Relaxed structures from a DFT study of interstitial H near the interface of amorphous HfO2 on monolayer WS2

They can include metastable forms and reference structures, such as a clean host or a free molecule. Learned potentials proposed many of the starting structures, and made any amorphous part.

A periodic cell (H17Hf92O192S64W32, net moment 1 μB), relaxed in HSE06+D3(BJ):
397
Lattice="12.6809 10.9819 0 -12.6808 10.9819 0 0 0 19.6542" pbc="T T T"
S 1.281 1.377 1.534
S -3.456 4.108 1.54
S -0.291 4.111 1.535
S 2.863 4.114 1.541
S -5.059 6.864 1.506
S -1.877 6.851 1.5
S 1.291 6.863 1.515
S 4.439 6.886 1.542
S 7.622 6.873 1.508
S -9.804 9.626 1.516
S -6.65 9.621 1.53
S -3.465 9.629 1.525
S -0.279 9.622 1.495
S 2.882 9.628 1.518
S 6.034 9.626 1.543
S -8.237 12.363 1.524
S -5.063 12.36 1.5
S -1.872 12.367 1.537
S 1.29 12.36 1.529
S 4.45 12.363 1.536
S 7.621 12.359 1.526
S -6.651 15.101 1.516
S -3.455 15.098 1.526
S -0.286 15.097 1.527
S 2.867 15.098 1.548
S 6.033 15.096 1.527
S -1.877 17.841 1.505
S 1.292 17.849 1.519
S 4.437 17.864 1.543
S -0.285 20.609 1.509
S 9.212 9.64 1.552
S 10.803 12.366 1.56
W -1.862 8.687 3.035
W -0.293 0.454 3.087
W -1.874 3.213 3.101
W 1.29 3.202 3.095
W 2.87 5.949 3.077
W -6.64 5.957 3.065
W -3.473 5.96 3.057
W -0.294 5.955 3.066
W 6.043 5.956 3.062
W -8.227 8.711 3.078
W -5.069 8.691 3.053
W 1.296 8.697 3.053
W 4.452 8.71 3.083
W 7.61 8.69 3.069
W -9.816 11.446 3.079
W -6.641 11.447 3.067
W -0.293 11.434 3.069
W 2.865 11.446 3.084
W -3.481 11.46 3.059
W 6.038 11.45 3.087
W 9.201 11.466 3.091
W -8.226 14.191 3.076
W -5.059 14.187 3.053
W -1.875 14.195 3.084
W 1.288 14.183 3.093
W 4.455 14.191 3.087
W 7.62 14.187 3.072
W -3.474 16.941 3.055
W -0.292 16.937 3.064
W 2.869 16.934 3.082
W -1.862 19.67 3.051
W 1.295 19.681 3.06
S 1.278 1.365 4.628
S -3.479 4.14 4.622
S -0.286 4.142 4.636
S 2.885 4.125 4.636
S -5.055 6.874 4.607
S -1.891 6.872 4.593
S 1.292 6.873 4.614
S 4.463 6.868 4.616
S 7.625 6.864 4.61
S -9.813 9.612 4.622
S -6.633 9.616 4.622
S -3.464 9.593 4.561
S -0.287 9.59 4.587
S 2.862 9.61 4.626
S 6.041 9.613 4.637
S 9.216 9.588 4.58
S -1.899 12.348 4.618
S 1.269 12.343 4.622
S -8.221 12.358 4.621
S -5.064 12.367 4.612
S 4.451 12.361 4.635
S 7.611 12.371 4.639
S 10.793 12.355 4.649
S -6.633 15.109 4.608
S -3.48 15.113 4.61
S -0.293 15.122 4.626
S 2.88 15.108 4.641
S 6.044 15.117 4.619
S -1.891 17.845 4.597
S 1.29 17.855 4.618
S 4.464 17.857 4.619
S -0.284 20.571 4.603
H -3.765 10.145 6.671
H 9.06 10.106 6.682
H -1.34 7.369 6.916
H -1.326 18.34 6.912
H -3.597 3.37 7.12
H -3.718 14.386 7.148
O 2.428 12.938 7.197
O -10.171 12.952 7.189
O -0.783 10.63 7.299
O -0.626 13.528 7.333
O -0.505 7.465 7.385
O 9.211 10.748 7.381
O 11.971 10.661 7.365
O -3.548 10.779 7.359
H -6.349 16.401 7.43
O -0.499 18.433 7.394
O -0.526 2.525 7.539
Hf -1.955 12.146 7.515
H 6.32 16.416 7.476
O -6.004 6.321 7.625
O 6.726 6.293 7.569
O 3.64 6.638 7.616
O -8.269 9.658 7.641
Hf 10.768 12.175 7.576
O 1.591 15.708 7.633
O 3.645 17.605 7.632
O 1.648 4.7 7.667
O 4.294 9.774 7.842
O 5.344 14.846 7.768
O -7.323 14.875 7.799
O -10.754 9.658 7.882
O -3.774 13.815 7.928
O 9.037 13.784 7.903
O 1.894 9.742 8.004
Hf -9.541 11.333 8.102
O -7.496 12.069 8.191
Hf 3.613 15.71 8.217
Hf 3.647 4.774 8.283
O -1.656 5.001 8.335
Hf 3.085 11.473 8.327
O 5.147 12.049 8.267
Hf 1.048 13.794 8.318
Hf 1.202 2.789 8.427
Hf -0.045 9.243 8.43
O -1.585 15.905 8.427
Hf 0.004 20.207 8.437
O 7.569 8.965 8.497
O -5.222 9.062 8.533
Hf 0.133 5.767 8.576
Hf 0.148 16.788 8.592
Hf -9.356 8.203 8.682
Hf 3.248 8.207 8.66
Hf 6.563 13.549 8.67
Hf -6.086 13.572 8.665
Hf 5.976 10.193 8.843
Hf -6.835 10.27 8.963
O 1.309 7.462 9.093
O 1.341 18.455 9.121
Hf 7.218 7.031 9.271
Hf -5.506 7.146 9.281
O -5.216 11.673 9.298
O 7.483 11.651 9.251
O 1.031 12.086 9.323
O -3.617 6.427 9.421
O -2.014 8.852 9.405
Hf 9.107 10.042 9.413
Hf -3.629 10.085 9.404
O -2.251 11.728 9.428
O -11.234 12.01 9.418
O -3.548 17.385 9.427
O -1.964 19.81 9.433
O 10.465 11.69 9.472
O 3.017 14.131 9.501
O 3.05 3.254 9.601
Hf -3.072 4.418 9.572
O 5.304 8.063 9.584
O 7.503 15.271 9.555
O -5.206 15.389 9.591
Hf -3.072 15.361 9.641
O -7.43 8.081 9.694
O -8.999 10.569 9.923
O 0.619 4.214 9.969
O 0.77 15.207 10.048
O 3.631 16.517 10.093
O 3.691 5.603 10.17
O 3.149 11.143 10.333
O -0.511 6.523 10.427
O 0.444 9.652 10.385
O -0.506 17.49 10.443
O 0.512 20.636 10.385
O -6.697 13.519 10.548
O 5.916 13.511 10.54
O -1.606 3.199 10.601
O -1.504 14.182 10.599
O 3.066 8.292 10.792
O -4.247 8.545 10.849
O 5.784 10.533 10.775
Hf -2.488 7.356 10.916
O 8.457 8.516 10.865
Hf -2.465 18.324 10.949
O 3.081 19.105 10.915
O -6.725 10.539 10.986
O -4.066 13.674 11.022
O -6.13 6.184 11.05
O 6.507 6.23 11.109
O 8.508 13.59 11.088
Hf 0.884 7.874 11.198
Hf 1.16 11.463 11.2
Hf 0.909 18.813 11.217
Hf 4.633 6.983 11.324
O -3.77 10.933 11.336
O 8.839 10.912 11.323
Hf -11.584 11.455 11.286
Hf -2.329 12.553 11.317
Hf 10.244 12.56 11.328
Hf 2.724 14.978 11.301
Hf 2.908 4.05 11.438
O -2.448 5.348 11.368
O -2.436 16.31 11.413
Hf 4.631 17.685 11.414
Hf 7.049 12.034 11.454
Hf -5.495 12.087 11.462
Hf 6.849 15.125 11.543
Hf -0.517 4.682 11.642
Hf -5.843 15.163 11.573
Hf -8.553 9.874 11.709
Hf -0.503 15.67 11.674
Hf 4.032 10.185 11.865
O 1.486 5.504 11.97
O 1.482 16.565 11.977
O 1.849 2.265 12.109
O -1.054 8.223 12.124
O 1.753 13.267 12.085
O -1.026 19.211 12.129
O -0.661 0.763 12.19
O -0.644 11.726 12.214
O 4.846 15.467 12.182
O 4.869 4.277 12.272
O -10.452 10.3 12.422
O -7.339 8.437 12.483
O 5.236 8.607 12.512
O 2.095 10.26 12.528
Hf -4.447 9.296 12.764
Hf 8.267 9.303 12.773
O -3.427 7.408 12.992
O 4.604 11.632 13.005
O -3.389 18.393 13.02
O -4.497 4.686 13.05
O 1.513 7.907 13.061
O -5.818 13.437 13.07
O 6.813 13.448 13.064
O -4.489 15.685 13.062
O 1.523 18.928 13.081
O 3.77 6.557 13.17
O -5.527 10.915 13.245
O 7.158 10.893 13.216
O -8.215 11.421 13.153
O -2.872 12.699 13.295
O 9.814 12.686 13.318
O 3.758 17.547 13.292
O -0.352 3.592 13.362
O -0.358 14.592 13.384
O -2.75 9.829 13.531
O 9.967 9.833 13.53
H -9.081 11.638 13.537
O 2.76 15.032 13.601
O 2.772 4.068 13.664
O -0.488 6.168 13.693
O -0.474 17.16 13.7
Hf 1.78 6.101 14.012
Hf -1.645 7.965 14.049
Hf 1.783 17.08 14.033
Hf 1.335 2.639 14.145
Hf 1.34 13.59 14.148
Hf -1.604 18.956 14.069
O -6.644 5.964 14.23
O 6.037 5.976 14.213
Hf -1.519 11.349 14.15
Hf 11.166 11.358 14.161
Hf -4.113 14.045 14.295
Hf 8.54 14.017 14.289
Hf 4.639 4.508 14.439
Hf -4.606 6.29 14.418
Hf -7.59 7.774 14.391
Hf 5.033 7.768 14.357
O -5.463 8.333 14.443
O 7.199 8.331 14.415
Hf 1.603 9.466 14.409
Hf 4.601 15.497 14.416
Hf -4.603 17.3 14.431
Hf 1.661 20.452 14.403
O -0.437 9.603 14.532
Hf -6.671 11.896 14.544
Hf 5.9 11.904 14.46
O -0.374 20.622 14.498
O -10.842 11.564 14.622
O 1.73 11.538 14.687
O -9.069 9.112 14.863
O 3.553 9.096 14.86
O -2.659 6.219 15.149
O -7.898 13.474 15.085
O 4.776 13.523 15.108
Hf -1.108 4.811 15.212
Hf -1.096 15.792 15.213
O -2.653 17.199 15.17
O -0.191 1.725 15.335
O 0.946 4.573 15.335
O -0.229 12.752 15.342
O 0.956 15.548 15.334
O -2.461 3.28 15.445
O 1.33 7.548 15.407
O 1.38 18.548 15.407
O -4.817 4.544 15.533
O 3.433 5.838 15.49
O 7.538 12.782 15.542
O -2.47 14.281 15.461
O -4.83 15.55 15.538
O 3.397 16.731 15.548
O -5.119 12.812 15.578
O -6.921 10.316 15.709
O 5.704 10.298 15.656
O -2.489 11.54 15.829
O 10.199 11.532 15.832
O -2.73 8.73 15.906
O 10.046 8.73 15.901
O 2.286 2.625 16.101
O 2.285 13.598 16.107
O -7.4 7.818 16.412
O 5.233 7.807 16.391
O -0.691 6.507 16.518
O -4.806 6.934 16.505
O 7.866 6.984 16.511
O -0.648 17.505 16.49
Hf 7.048 8.926 16.606
O -10.994 9.699 16.63
O -7.376 15.487 16.57
O 5.312 15.493 16.606
Hf -5.561 8.899 16.66
O 1.647 9.686 16.66
Hf -11.353 11.729 16.708
Hf 1.307 11.722 16.726
Hf -8.751 9.52 16.882
Hf 3.886 9.522 16.867
Hf -1.427 2.081 17.041
Hf -1.428 13.081 17.048
Hf -2.501 7.133 17.145
Hf -8.421 13.478 17.084
Hf 4.259 13.47 17.089
O -0.825 4.058 17.17
O 8.104 10.509 17.173
O -4.58 10.557 17.196
O -0.825 15.064 17.175
Hf -2.45 18.121 17.152
Hf 1.25 3.997 17.307
Hf 0.833 7.733 17.283
O -9.307 11.54 17.287
O 3.357 11.533 17.294
Hf 1.254 14.979 17.308
Hf 0.875 18.715 17.289
Hf -5.453 5.063 17.352
Hf -2.403 10.202 17.372
Hf 10.307 10.19 17.387
O -0.595 11.129 17.416
O 12.111 11.12 17.404
Hf -5.455 16.083 17.352
Hf 3.811 6.011 17.46
Hf 7.773 12.532 17.51
Hf 3.827 16.953 17.495
Hf -4.903 12.569 17.564
O 3.054 7.927 17.819
O 3.082 18.904 17.812
O 1.657 5.929 17.867
O -6.862 12.586 17.9
O 5.823 12.555 17.886
O 1.669 16.905 17.895
O 0.598 2.209 18.005
O 3.273 4.014 18.045
O -1.072 8.487 17.953
O 0.579 13.207 18.012
O -0.993 19.459 17.963
O 5.636 9.492 18.146
O 7.856 14.406 18.143
O 3.273 14.972 18.073
O -3.494 5.661 18.248
O -7.008 9.471 18.175
O -2.909 12.291 18.208
O 9.78 12.254 18.196
O -4.847 14.452 18.17
O -3.491 16.656 18.226
O -3.733 8.529 18.269
O 9.083 8.544 18.314
O 5.672 6.055 18.524
H 5.809 10.367 18.513
O 5.697 17.027 18.546
H -6.827 10.334 18.564
H -3.122 4.904 18.705
H -3.133 15.892 18.683
H -6.825 6.71 19.218
H 5.822 6.713 19.206
H -3.853 8.453 19.218
H 9.017 8.443 19.265

A periodic cell (H17Hf92O192S64W32, charge -1), relaxed in HSE06+D3(BJ):
397
Lattice="12.6809 10.9819 0 -12.6808 10.9819 0 0 0 19.6542" pbc="T T T"
S 1.304 1.378 1.522
S -3.444 4.112 1.534
S -0.272 4.115 1.528
S 2.885 4.12 1.542
S -5.046 6.862 1.515
S -1.858 6.856 1.507
S 1.312 6.868 1.522
S 4.459 6.886 1.546
S 7.637 6.873 1.51
S -9.779 9.621 1.512
S -6.626 9.617 1.531
S -3.444 9.633 1.536
S -0.261 9.624 1.506
S 2.901 9.629 1.534
S 9.229 9.637 1.535
S -8.214 12.362 1.522
S -5.041 12.359 1.512
S -1.851 12.365 1.545
S 1.312 12.359 1.543
S 4.465 12.364 1.55
S 7.634 12.362 1.531
S 10.819 12.369 1.547
S -6.629 15.103 1.516
S -3.437 15.091 1.523
S -0.266 15.092 1.531
S 6.048 15.101 1.536
S -1.857 17.837 1.499
S 1.316 17.839 1.518
S -0.267 20.604 1.493
S 6.051 9.627 1.551
S 2.887 15.097 1.561
S 4.458 17.856 1.552
W -1.844 8.692 3.048
W -1.847 19.674 3.041
W -0.274 0.452 3.072
W -1.857 3.218 3.091
W 1.306 3.201 3.091
W -6.624 5.956 3.082
W -3.455 5.956 3.062
W -0.272 5.951 3.07
W 2.89 5.952 3.085
W 6.059 5.954 3.067
W -8.205 8.706 3.084
W -5.045 8.694 3.062
W 1.312 8.697 3.068
W 4.474 8.706 3.097
W 7.638 8.695 3.071
W -9.797 11.445 3.074
W -6.624 11.444 3.072
W -0.272 11.433 3.085
W 2.885 11.447 3.103
W 6.055 11.45 3.097
W -3.459 11.455 3.073
W 9.223 11.456 3.084
W -8.205 14.189 3.078
W -5.039 14.191 3.06
W -1.856 14.198 3.089
W 1.304 14.183 3.106
W 4.475 14.19 3.103
W 7.641 14.194 3.078
W -3.455 16.936 3.051
W -0.273 16.933 3.067
W 2.888 16.935 3.096
W 1.311 19.678 3.051
S 1.291 1.36 4.622
S -3.454 4.137 4.628
S -0.271 4.136 4.637
S 2.901 4.122 4.637
S -5.033 6.875 4.619
S -1.871 6.868 4.6
S 1.309 6.869 4.628
S 4.484 6.863 4.631
S 7.649 6.865 4.613
S -9.799 9.61 4.615
S -6.612 9.614 4.631
S -3.444 9.591 4.578
S -0.27 9.591 4.607
S 2.882 9.606 4.643
S 6.068 9.611 4.647
S 9.245 9.589 4.585
S 1.289 12.346 4.646
S -8.206 12.355 4.625
S -5.047 12.368 4.622
S -1.878 12.354 4.629
S 7.64 12.37 4.64
S 10.814 12.359 4.633
S -6.615 15.109 4.616
S -3.459 15.116 4.617
S -0.279 15.124 4.639
S 6.067 15.115 4.637
S -1.875 17.848 4.591
S 1.303 17.86 4.625
S 4.479 17.859 4.641
S -0.267 20.573 4.593
S 4.472 12.36 4.656
S 2.894 15.109 4.657
H -3.717 10.115 6.69
H 9.094 10.149 6.704
H -1.42 7.398 7.025
H -1.484 18.345 7.04
O -10.133 13.022 7.106
H -3.613 3.429 7.156
O 11.894 10.707 7.249
O 2.436 13.002 7.245
H -3.668 14.386 7.156
O -0.79 10.632 7.301
O -0.583 18.473 7.345
O -0.54 7.487 7.398
O -8.241 9.664 7.449
O -3.547 10.778 7.36
O 9.171 10.822 7.384
O -0.651 13.551 7.36
O -0.505 2.544 7.517
H -6.331 16.416 7.484
H 6.29 16.419 7.485
O 1.662 4.751 7.633
O -5.937 6.287 7.582
O 6.718 6.325 7.591
O 3.645 6.7 7.604
Hf -1.963 12.151 7.567
Hf 10.749 12.234 7.605
O -10.787 9.73 7.712
O 1.591 15.751 7.655
O -7.314 14.902 7.792
O 5.307 14.864 7.829
O 3.641 17.592 7.767
O 4.283 9.818 7.865
O -3.743 13.795 7.917
O 9.019 13.811 7.913
O 1.884 9.774 8.019
Hf -9.511 11.363 7.981
O -7.494 12.074 8.136
Hf 3.662 4.827 8.269
O 5.14 12.088 8.305
Hf -0.023 20.269 8.324
Hf 1.244 2.823 8.377
O -1.661 4.99 8.359
Hf 3.061 11.517 8.362
Hf 1.01 13.845 8.378
Hf 3.58 15.704 8.352
O -1.662 16.028 8.381
O -5.199 9.01 8.521
O 7.553 9.014 8.505
Hf -0.053 9.26 8.461
Hf 0.126 5.781 8.582
Hf -9.402 8.325 8.613
Hf 0.124 16.841 8.618
Hf 3.239 8.244 8.684
Hf -6.085 13.566 8.661
Hf 6.557 13.581 8.706
Hf -6.849 10.231 8.878
Hf 5.958 10.233 8.884
O 1.267 18.596 9.042
O 1.296 7.487 9.092
Hf -5.505 7.091 9.28
Hf 7.207 7.089 9.292
O -5.224 11.661 9.261
O 7.487 11.681 9.279
O -11.147 12.039 9.32
O 1.01 12.096 9.34
O -2.018 8.848 9.424
Hf -3.653 10.068 9.416
Hf 9.11 10.073 9.421
O -1.982 19.821 9.383
O -3.6 6.412 9.454
O -2.248 11.701 9.456
O 10.487 11.71 9.484
O -3.586 17.424 9.457
O 3.062 3.307 9.565
Hf -3.071 4.406 9.621
O -7.407 8.055 9.602
O 5.291 8.114 9.613
O 2.927 14.131 9.62
O 7.494 15.314 9.584
O -5.191 15.363 9.581
Hf -3.06 15.4 9.634
O -8.931 10.331 9.674
O 0.649 4.248 9.936
O 0.538 15.259 9.899
O 3.652 5.66 10.152
O 0.418 20.827 10.237
O 3.753 16.403 10.259
O -0.512 6.517 10.437
O 0.445 9.655 10.412
O 3.146 11.156 10.362
O -6.732 13.518 10.521
O -0.412 17.575 10.518
O -1.556 3.183 10.602
O 5.938 13.525 10.577
O -1.573 14.183 10.618
O 3.053 8.307 10.817
O 5.783 10.582 10.815
O 3.011 19.129 10.777
Hf -2.484 7.351 10.943
O -4.252 8.528 10.865
O 8.466 8.551 10.864
O -6.764 10.54 10.893
Hf -2.434 18.347 10.938
O -4.122 13.636 11.045
O -6.189 6.197 11.093
O 6.49 6.234 11.09
O 8.558 13.631 11.088
Hf 0.884 7.868 11.22
Hf 1.149 11.472 11.224
Hf -11.496 11.573 11.233
Hf 0.891 19.101 11.164
Hf 4.619 6.985 11.344
O -3.806 10.922 11.328
O 8.878 10.934 11.339
H -9.603 11.867 11.271
Hf -2.375 12.554 11.336
Hf 4.591 17.926 11.308
Hf 2.867 4.078 11.412
O -2.424 5.331 11.399
Hf 10.297 12.557 11.374
O -2.396 16.351 11.375
Hf 7.099 12.049 11.473
Hf -5.558 12.064 11.457
Hf 3.014 14.869 11.526
Hf -0.493 4.655 11.641
Hf -5.859 15.147 11.554
Hf 6.869 15.144 11.597
Hf -8.654 10.192 11.698
Hf -0.457 15.666 11.672
Hf 4.028 10.203 11.899
O 1.564 2.499 12.049
O 1.469 5.544 11.975
O 1.558 16.221 12.044
O -1.046 8.218 12.138
O -1.054 19.319 12.138
O 4.837 4.317 12.24
O -0.656 11.734 12.223
O 1.803 13.224 12.155
O -0.64 0.793 12.254
O -10.719 10.064 12.325
O 4.943 15.189 12.381
O -7.507 8.586 12.488
O 5.224 8.614 12.525
O 2.09 10.273 12.559
Hf -4.433 9.314 12.771
Hf 8.281 9.295 12.784
O -3.416 7.407 13.015
O -4.502 15.671 13.037
O -3.39 18.38 12.999
O 1.482 18.779 13.022
O -4.48 4.689 13.091
O 1.512 7.92 13.084
O -8.132 11.463 13.093
O 4.576 11.634 13.076
O 6.889 13.402 13.097
O -5.868 13.452 13.051
O 3.756 6.571 13.189
O 7.148 10.865 13.213
O 3.778 17.488 13.185
O -5.47 10.933 13.251
O -2.887 12.681 13.314
O -0.45 3.658 13.433
O 9.823 12.683 13.355
O -0.384 14.532 13.393
O -2.731 9.831 13.536
O 9.958 9.832 13.562
O -0.515 17.103 13.618
O 2.751 4.057 13.651
O -0.469 6.21 13.761
O 2.848 14.929 13.754
Hf 1.767 6.109 14.03
Hf 1.824 17.008 13.994
Hf 1.267 2.652 14.131
Hf -1.637 7.969 14.071
Hf -1.61 18.91 14.062
O 6.018 5.969 14.204
Hf 11.2 11.327 14.168
Hf -1.519 11.355 14.159
Hf 1.337 13.564 14.177
O -6.643 5.981 14.253
Hf -7.653 7.768 14.326
Hf -4.16 14.005 14.288
Hf 8.558 14.011 14.332
Hf 1.612 20.389 14.328
Hf 4.615 4.498 14.417
Hf -4.618 6.31 14.439
Hf 5.04 7.771 14.369
O -5.496 8.337 14.409
O 7.201 8.315 14.412
Hf 1.608 9.468 14.437
Hf -6.809 11.867 14.438
Hf -4.62 17.269 14.401
O -0.427 9.611 14.549
Hf 5.926 11.881 14.484
Hf 4.679 15.447 14.505
O -11.025 11.516 14.556
O -0.417 20.542 14.572
O 1.729 11.526 14.742
O -9.137 9.088 14.842
O 3.563 9.097 14.893
O -7.898 13.515 15.105
O -2.684 17.15 15.139
Hf -1.119 4.813 15.242
O -2.667 6.222 15.185
O 4.825 13.478 15.212
Hf -1.112 15.751 15.154
O 0.94 4.561 15.348
O 0.946 15.525 15.323
O -0.241 1.772 15.36
O 1.349 7.55 15.435
O -0.233 12.736 15.382
O 1.385 18.499 15.36
O -2.49 3.292 15.524
O 3.419 5.814 15.5
O -2.5 14.258 15.463
O -4.861 15.525 15.519
O 3.429 16.766 15.52
O -4.849 4.558 15.559
O -5.161 12.79 15.551
O 7.545 12.786 15.588
O -6.983 10.298 15.682
O 5.727 10.29 15.691
O -2.495 11.531 15.843
O 10.196 11.523 15.838
O -2.69 8.732 15.92
O 9.938 8.706 15.898
O 2.264 2.585 16.073
O 2.276 13.57 16.163
O -7.457 7.812 16.373
O 5.257 7.804 16.399
O -0.69 17.545 16.374
O 7.858 6.939 16.496
O -4.829 6.976 16.523
O -0.676 6.493 16.557
Hf -5.64 8.923 16.596
Hf 7.088 8.904 16.611
O -11.031 9.67 16.604
O -7.391 15.5 16.599
O 1.657 9.678 16.705
Hf -11.394 11.696 16.655
O 5.308 15.499 16.657
Hf -8.803 9.502 16.839
Hf 1.292 11.712 16.773
Hf 3.903 9.504 16.894
Hf -1.441 2.077 17.065
Hf -1.458 13.087 17.052
Hf -8.441 13.437 17.068
Hf -2.498 18.086 17.111
O -0.823 4.051 17.209
Hf -2.479 7.146 17.165
O -4.606 10.517 17.202
O 8.091 10.526 17.204
Hf 4.245 13.439 17.155
O -0.849 15.082 17.154
Hf 0.836 18.71 17.222
Hf 1.247 3.962 17.304
Hf 0.851 7.715 17.309
O -9.342 11.516 17.252
Hf 1.231 14.975 17.305
Hf -5.48 16.055 17.333
Hf -5.464 5.095 17.371
Hf -2.408 10.201 17.389
Hf 10.273 10.173 17.365
O 12.088 11.096 17.406
O 3.354 11.516 17.362
Hf 3.813 5.968 17.463
O -0.609 11.134 17.459
Hf -4.936 12.542 17.505
Hf 3.806 16.974 17.472
Hf 7.765 12.549 17.552
O 3.08 7.902 17.842
O 3.047 18.9 17.815
O 1.67 5.896 17.89
O -6.885 12.552 17.91
O 1.621 16.911 17.86
O -1.056 19.424 17.941
O 0.596 2.175 18.002
O 3.265 3.965 18.049
O -1.025 8.482 17.978
O 5.82 12.555 17.975
O 0.543 13.223 18.047
O 3.252 14.993 18.085
O -7.055 9.459 18.157
O 5.667 9.454 18.173
O -2.942 12.28 18.208
O 9.762 12.255 18.226
O -4.871 14.423 18.155
O 7.832 14.435 18.18
O -3.507 16.639 18.241
O -3.494 5.676 18.261
O -3.639 8.54 18.329
O 8.993 8.505 18.28
O 5.673 6.07 18.546
H -6.873 10.34 18.508
H 5.853 10.332 18.527
H -3.119 4.882 18.648
O -7.006 6.12 18.55
H -3.142 15.845 18.637
H -6.848 6.926 19.046
H 5.835 6.861 19.064
H 8.888 8.354 19.22
H -3.717 8.418 19.275
